{"compound": "LaSc5Al4", "space_group": "P4/mmm", "method": "optB88-vdW", "mean density of states in a window of roughly ±0.4 eV centred on E_F [states/eV per atom]": 0.702}
{"compound": "CuFeI4", "space_group": "C2", "system": "neutral I vacancy (site 2 of 2), 36-atom cell", "method": "HISS", "remark": "doubtful", "calculated largest E_g near the Fermi energy [eV]": 1.788}
{"compound": "Fe₅Sn(1 0 0) surface", "space_group": "C2/m, monoclinic", "system": "film 14.3 angstroms in thickness", "method": "DFT-r2SCAN", "surface energy [J/m²]": 2.2}
{"compound": "BeHg₅Te₆", "space_group": "Cm, monoclinic", "method": "SevenNet-l3i5+D3(BJ) (machine-learned potential)", "remark": "without LO-TO splitting", "highest phonon wavenumber at q = 0 (without LO–TO splitting) [1/cm]": 334}
{"compound": "K2MgCoH6", "space_group": "P-3", "system": "neutral K vacancy, 30-atom cell, from the pure elements", "method": "r²SCAN+rVV10", "energy of formation [eV]": 0.6}
{"compound": "La₃AgO₆(1 1 0) surface", "space_group": "P2/m, monoclinic", "system": "film 9.5 angstroms in thickness", "method": "DFT-PBEsol", "calculated band-gap energy [eV]": 1.1}
{"compound": "LaZrSbO₆(112̄0) surface", "space_group": "P312, trigonal", "system": "film 10.8 angstroms in thickness", "method": "DFT-r2SCAN", "EA [eV]": 3.6}
{"compound": "La₂FeAlO₆(1 0 0) surface", "space_group": "I4/m, tetragonal", "system": "film 5.4 angstroms in thickness", "method": "r²SCAN+rVV10", "remark": "not the ground state; doubtful: the result may have an error that comes from the set-up or the analysis", "highest spin moment of any atom [μB]": 3.833}
{"compound": "Pt₇Ag", "space_group": "Fm3̄m, cubic", "system": "neutral Pt_Ag center, supercell size: 32 atoms, chemical potential limit: Ag-rich", "method": "DFT-HSE06", "remark": "doubtful: it includes the strain energy of another functional's geometry", "energy of formation [eV]": 0.5}
{"compound": "Bi₂S₂Se", "space_group": "Immm, orthorhombic", "method": "DFT-HSE06", "calculated largest E_g near the Fermi energy [eV]": 1.222, "calculated energy separation between the highest filled and lowest empty states [eV]": 1.222}
{"compound": "Fe2Co", "space_group": "I4/mmm", "system": "(110) surface, 9.9 Å film", "method": "DFT-PBEsol", "net magnetic moment μ [μB per atom]": 2.3}
{"compound": "InGa₆AlSb₈", "space_group": "P1, triclinic", "system": "neutral v_Ga center (site 1 of 6), 32-atom supercell, referenced to the pure elements", "method": "DFT (LDA)", "remark": "doubtful: it includes the strain energy of another functional's geometry", "energy of formation [eV]": 2.2}